First-principles data

At the DFT-HSE06 level, Au substituting for Ag in tetragonal lithium silver gallium sulfide (LiAgGa2S4) (I-4) (on 1 of 4 sublattice sites) (remark: doubtful: it includes the strain energy of another functional's geometry) shows a ΔE_sub of 0.69 eV.